compound  space group  functional  remark  ω_max(Γ) [cm⁻¹]
Zr3N4  I-43d  SevenNet-0+D3(BJ) (machine-learned potential)  without LO-TO splitting  728